{"compound": "rutile-type TiO₂ with 1 substitutional Ca on the Ti sublattice and 2 interstitial H per 16-formula-unit cell", "system": "lowest-energy configuration in the search, zero-stress geometry, symmetry P1, a ≤ b along the parent rutile axes", "method": "PBEsol", "remark": "not checked against measurements; the rutile cell can't hold a distortion that may lower it; undoped rutile TiO2 comes out much too soft; includes local shifts around the defects", "site-averaged Ti polar displacement δa [Å]": 0.007, "average Ti polar off-centering along b [Å]": 0.032, "average c-axis polar displacement of titanium atoms [Å]": 0.004, "ionic polarisation (point-charge model, formal valences) [μC cm⁻²]": 6.4}
{"compound": "gaseous APTES", "system": "name: (3-aminopropyl)triethoxysilane", "method": "ωB97M-V without VV10//ωB97X-D3(BJ)", "permanent electric dipole moment [D]": 2.25, "isotropic static electronic polarizability [Å³]": 22.9}
{"compound": "Ni₂Si", "space_group": "No. 62", "system": "Niᵢ", "method": "PBEsol + defect scattering theory", "remark": "not checked against measurements; a host atom left its site as it relaxed; may depend on the cell's size; another form has nearly the same energy", "Δρ0,avg/c in the dilute limit [μΩ cm per at.%]": 33.1}
{"compound": "CH3CCH adsorbed on Al-terminated Al3Ti(110)", "method": "detailed balance with unit sticking on rev-vdW-DF2", "remark": "this method missed its lab check on binding energies", "base-10 logarithm of the desorption rate constant in s⁻¹ at 200 °C": -4.1, "base-10 logarithm of the desorption rate constant in s⁻¹ at 300 °C": -0.3, "base-10 logarithm of the desorption rate constant in s⁻¹ at 400 °C": 2.3}
{"compound": "CoSi2", "space_group": "Fm-3m", "system": "fluorite-type structure, in uniaxial strain normal to (111), lateral lattice held", "method": "r2SCAN", "relative change in volume ΔV/V0 under 12% tensile strain [%]": 12.0, "relative change in volume ΔV/V0 under 15% tensile strain [%]": 15.0, "relative change in volume ΔV/V0 under 18% tensile strain [%]": 18.0, "relative change in volume ΔV/V0 under 21% tensile strain [%]": 21.0, "relative change in volume ΔV/V0 under 24% tensile strain [%]": 24.0}
{"compound": "2H-WSe2", "space_group": "P63/mmc", "system": "Ta on W's site", "method": "DD-RSH-CAM", "dNN(Ta–Se) at q = 0 [Å]": 2.55, "tantalum displacement from the lattice site in the 0 charge state [Å]": 0.01}
{"compound": "InGaZnO₄ in the amorphous state", "system": "In atom (bonded to 6 O; 3.92 Å from the defect) at an O vacancy holding two H (charge 0; as two H on metals; the missing O was bonded to 1 Ga and 2 Zn; nearest metals Zn at 1.5 Å, Zn at 2.7 Å, Zn at 2.8 Å, Zn at 3.5 Å and Ga at 3.5 Å)", "method": "HSE06 on r²SCAN geometries", "remark": "such values missed their lab check, which had only other elements; a learned potential made the glass; the structure isn't a minimum in HSE06; includes a lasting rearrangement of the glass", "¹¹⁵In quadrupole coupling C_Q (eQV_zz/h) [MHz]": 275}
{"compound": "Si vacancy near the interface of SiO2 on 4H-SiC(11-20)", "system": "0.7 Å into the 4H-SiC from interface 2, at a site bonded to 3 C + 1 O, Fermi level at the VBM of 4H-SiC, against Si", "method": "HSE06", "remark": "one site in one model; the defect moves or rebonds away from this site; includes a wider rearrangement of the stack; probably a metastable form; not checked against measurements", "defect formation energy in charge state -2 [eV]": 8.89}
{"compound": "Al + Kr system (two neutral atoms in free space)", "system": "lowest state identified, spin-unrestricted SCF", "method": "scalar-relativistic r²SCAN", "⟨S²⟩(R = 0.2 Å)": 0.75, "⟨S²⟩(R = 0.25 Å)": 0.75, "⟨S²⟩(R = 0.3 Å)": 8.75, "⟨S²⟩(R = 0.35 Å)": 3.76, "⟨S²⟩(R = 0.4 Å)": 3.76, "⟨S²⟩(R = 0.45 Å)": 3.76}
{"compound": "amorphous Al₂O₃ capacitor with TiN(001) electrodes and 5.2 excess O atoms per nm²", "system": "O atom (bonded to 5 Ti at 2.06 to 2.27 Å; 0.1 Å from the defect's centre; in the electrode's outer plane) at an N vacancy (in the electrode's outer plane) in a stack", "method": "LAK ΔSCF on r²SCAN geometries", "remark": "atoms' shifts narrowly missed their lab check; one small model of the interface; the stack has a lower, rebuilt form; includes a wider rearrangement of the stack; atoms move off their sites; the shift's zero is unsure by a few tenths of an eV", "ΔEB(O 1s) relative to the mean EB 3 to 5.5 Å from the metal in amorphous Al₂O₃ without the defect [eV]": -0.15}
{"compound": "amorphous In-Ga-Zn oxide (In:Ga:Zn = 2:2:1)", "system": "In atom (bonded to 6 O at 2.05 to 2.36 Å), defect-free, quenched sample 4", "method": "HSE06 on r²SCAN geometries", "remark": "such values missed their lab check, which had only other elements; a learned potential made the glass", "¹¹⁵In quadrupole coupling C_Q (eQV_zz/h) [MHz]": 80}
{"compound": "amorphous In-Ga oxide (In:Ga = 3:1)", "system": "O atom (neighbours Ga at 1.90 Å (which has 3 O), Ga at 2.14 Å (4 O), In at 2.19 Å (6 O), In at 2.37 Å (6 O); 2.61 Å from the defect) at an O vacancy (charge 0; the missing O was bonded to 1 In and 2 Ga; nearest metals Ga at 1.6 Å, Ga at 1.9 Å, In at 2.0 Å, Ga at 3.2 Å and In at 3.2 Å), 1 eV broadening, energy scale calibrated to ZnO's measured peak", "method": "r²SCAN with half a core hole", "remark": "such values missed their lab check; a learned potential made the glass", "photon energy at which the O K-edge absorption cross section first reaches 0.25 Mb [eV]": 531.01, "E_centroid (O K-edge XAS, 528–548 eV) [eV]": 538.53, "1st peak energy in O K-XANES (of 4 peaks) [eV]": 533.5, "hν at the 2nd of 4 O K-edge absorption maxima [eV]": 536.4, "energy of the 3rd of 4 absorption maxima at the oxygen K edge [eV]": 538.3, "O K-edge XAS peak position (4th of 4 peaks) [eV]": 539.7}
{"compound": "AlN", "space_group": "P63mc", "system": "wurtzite structure, in shear on (11-20) along [0001], other stresses relaxed", "method": "RPBE", "Cauchy shear stress at 1.4% shear strain [GPa]": 1.54, "Cauchy shear stress at 3.5% shear strain [GPa]": 3.86, "Cauchy shear stress at 7% shear strain [GPa]": 7.68, "Cauchy shear stress at 10.5% shear strain [GPa]": 11.4, "Cauchy shear stress at 14% shear strain [GPa]": 15.0, "Cauchy shear stress at 17.5% shear strain [GPa]": 18.3}
{"compound": "a rearranged form of amorphous Al2O3 with OH, after adsorbing 0.9 HF per nm²", "system": "1.11 nm² cell", "method": "rev-vdW-DF2//r²SCAN+rVV10", "remark": "a rebuilt layer, which a real surface needn't reach; one patch of a glass that a learned potential made", "vacuum level shift relative to the unmodified surface, referenced to the electrostatic potential deep in the slab [eV]": 0.06}
{"compound": "reaction Rh(acac)3* → Rh(CH3C(O)CHC(CH2)O)(acac)2* + H* on Rh(111) precovered with 0.6 acac per nm²", "system": "1.57 nm² cell, acac: acetylacetonate", "method": "harmonic transition-state theory on RPBE//rev-vdW-DF2", "remark": "any barrier to entering the layer is left out; may be too fast, as any rise to the separated fragments isn't counted", "log10 of the reactive uptake coefficient at 300 °C, excluding site blocking by the layer": -29.6}
{"compound": "a shorted capacitor of polar (Pca21) Hf0.5Zr0.5O2 (001) between W(110) electrodes", "system": "8 cation planes thick, ordered alloy, bcc W strained to fit the film, abrupt single-domain model, polarization counted from cubic fluorite, with 1/2 N added for each outermost cation at its top interface, polarized toward the top interface, at the interface that the polarization points toward", "method": "r²SCAN+rVV10", "remark": "not checked against measurements", "maximum height of the film's O atoms above its outermost cation plane [Å]": 1.03}
{"compound": "Sr-Zr co-doped wurtzite AlN with 8.33% Sr and 8.33% Zr on the cation sites", "system": "zero pressure, one Al₄₀Sr₄Zr₄N₄₈ SQS, single-domain state", "method": "PBEsol", "remark": "the same calculation in r2SCAN+rVV10 missed its lab check", "d33 [pm/V]": 9.0, "d31 [pm/V]": -3.8, "d15 [pm/V]": -4.8, "effective d33,f of a film clamped by its substrate, along c [pm/V]": 5.87}
{"compound": "gas-phase ion-pair formation e⁻ + AlMe3(NHMe2) → AlMe2(NHMe2)⁺ + CH3⁻ + e⁻", "method": "CCSD(T)//ωB97X-D3(BJ)", "remark": "not checked against measurements", "thermochemical reaction threshold ΔE(0 K) [eV]": 8.36}
{"compound": "β-Si₃N₄(0001) with 6.0 surface NH₂ and 6.0 surface NH species per square nanometre", "system": "reaction N-H* + Si(nPr)Cl3 → N-Si(nPr)Cl2* + HCl (first ligand exchange), 1.50 nm² slab cell", "method": "r²SCAN+rVV10", "remark": "other bonds change too", "ΔE_ZPE of the overall reaction, from separated reactants to separated products [eV]": -0.12}
{"compound": "a free-standing (110) film of 8 cation layers cut from tetragonal (P42/nmc) Hf0.5Zr0.5O2", "system": "indexed on a 3.6 × 3.6 × 5.2 Å cell, Hf and Zr in alternate planes, bare", "method": "HSE06 on r²SCAN+rVV10 geometries", "remark": "not checked against measurements; it may have no barrier to the lower form; only metastable; the k-mesh can miss a band edge", "energy from the valence band maximum to the vacuum level (average of both surfaces) [eV]": 8.12, "mean of the top- and bottom-surface EAs [eV]": 3.04, "calculated band gap (counting any surface states) [eV]": 5.1}
{"compound": "gaseous [AlMe2(NH2)]2", "method": "PBE0-D3(BJ)", "Al-C bond length (central atom to ligand) [Å]": 1.963, "Al-N bond length (central atom to ligand) [Å]": 1.960, "central Al atomic charge from intrinsic atomic orbitals [e]": 1.15, "QTAIM atomic charge q(Al) at the central atom [e]": 2.39, "through-space distance between the two central atoms [Å]": 2.825}
{"compound": "V + Rb system (two neutral atoms in free space)", "system": "pair energy minus the sum of the isolated-atom energies, lowest state found", "method": "scalar-relativistic CCSD(T)", "remark": "not checked against measurements; less sure, as one determinant describes the pair poorly", "E_int at R = 2 Å [eV]": 2.534, "E_int at R = 2.2 Å [eV]": 1.270, "E_int at R = 2.4 Å [eV]": 0.460, "E_int at R = 2.6 Å [eV]": -0.041, "E_int at R = 2.8 Å [eV]": -0.338}
{"compound": "In-Ga-Zn oxide (amorphous, 2:1:2 metal atomic ratio)", "system": "O atom (bonded to 1 In, 1 Ga and 1 Zn; 2.89 Å from the defect) at an O vacancy (charge 0; the missing O was bonded to 1 In, 1 Ga and 1 Zn; nearest metals Zn at 1.7 Å, In at 1.8 Å, Ga at 2.4 Å, Zn at 2.9 Å and In at 3.2 Å)", "method": "r2SCAN", "remark": "such values missed their lab check; a learned potential made the glass", "¹⁷O C_Q [MHz]": 4.67, "asymmetry ηQ of the quadrupole coupling tensor": 0.56}
{"compound": "scission of surface-bound Mo(CO)₃ into surface-bound Mo(CO)₂ and CO on Mo(321)", "method": "RPBE//rev-vdW-DF2", "energy barrier for the surface reaction from the adsorbed initial state [eV]": 0.35}
{"compound": "polar orthorhombic (Pca21) Hf0.5Zr0.5O2 with Y on 12.5% of the cation sites, Ti on 6.25% of the cation sites and compensating vacancies on 3.12% of the O sites", "system": "stress-free, one quasi-random Hf13Zr13Y4Ti2O62 cell, uniform polarization reversal with oxygen crossing the cation planes, through Pbcm", "method": "r2SCAN", "remark": "not checked against measurements", "barrier height for polarization switching [meV per formula unit]": 146.7, "energy of the switched state relative to the initial state, with the dopant sites unchanged [meV per formula unit]": 36.6, "½ΔP on switching, c-axis component [μC cm⁻²]": 70.9}
{"compound": "InP", "system": "As_{In}, ground-state configuration in each charge state", "method": "r2SCAN", "relaxation volume in charge state 0 [Å³]": 0.7, "slope of the defect formation energy versus biaxial strain in the (001) plane (tensile positive) for charge state 0 [meV/%]": -3, "dE_f/dε (uniaxial stress ∥ [110], tensile ε > 0, q = 0) [meV/%]": -1}
{"compound": "bare monoclinic ZrO2(-111)", "system": "etch step PF3(g) → F (on 1 Zr) + PF2 (on 1 O and 2 Zr) (PF3 breaking its P-F bond), 1.33 nm² cell", "method": "rev-vdW-DF2//r²SCAN+rVV10", "remark": "not checked against measurements", "energy of reaction (infinitely separated reactants to product) [eV]": -1.26}
{"compound": "RhOCl + Cl⁺ dissociation channel of isolated RhOCl₂⁺", "method": "ωB97M-V//ωB97X-D3(BJ)", "remark": "not checked against measurements; a ground state's spin is unsure", "ΔE_diss(0 K) [eV]": 5.00}
{"compound": "amorphous In-Ga-Zn oxide (In:Ga:Zn = 10:1:1)", "system": "O atom (bonded to 2 In and 1 Ga; 2.83 Å from the defect) at an O vacancy holding one H (charge -1; as H on metal; the missing O was bonded to 3 In; nearest metals In at 2.1 Å, In at 2.2 Å, In at 2.3 Å, In at 2.6 Å and In at 3.6 Å)", "method": "LAK on r²SCAN geometries", "remark": "such values missed their lab check; a learned potential made the glass; it may ionize in a larger cell; metals trap two of the electrons, and in HSE06 such forms are almost never as stable as charge +1", "¹⁷O C_Q [MHz]": 5.23}
{"compound": "N₂(ads) on Pt(111)", "method": "r²SCAN+rVV10//rev-vdW-DF2", "remark": "the same calculation in rev-vdW-DF2 missed its lab check", "binding energy to the surface (negative if bound) [eV]": -0.45, "formation energy relative to NH₃(g) and H₂(g) [eV]": 1.54}
{"compound": "Nb₅Sb₄", "space_group": "No. 87", "system": "geometry optimized at the r²SCAN level", "method": "PBEsol + Boltzmann transport with a constant relaxation time", "remark": "the same calculation in r2SCAN missed its lab check on Hall coefficients for a constant mean free path", "weak-field ordinary Hall coefficient at 295 K with the magnetic field along the a axis [×10⁻¹⁰ m³/C]": -2.17, "low-field ordinary RH (295 K, H ∥ c) [×10⁻¹⁰ m³/C]": -11.7, "ordinary RH at 295 K (low-field limit, directional average, negative if electron-like) [×10⁻¹⁰ m³/C]": -5.36}
{"compound": "decomposition of adsorbed Ta(NH₃)Br₄ to adsorbed Ta(NH₃)Br₃ and adsorbed Br on the nitrogen-terminated (10-11) face of ε-TaN", "method": "harmonic transition-state theory on RPBE//rev-vdW-DF2", "log10(kf/s⁻¹) at 200 °C": 12.3, "log10(kf/s⁻¹) at 300 °C": 12.3, "log10(kf/s⁻¹) at 400 °C": 12.3, "log10 kb (s⁻¹ per site, unit coverages) at 300 °C": 1.7}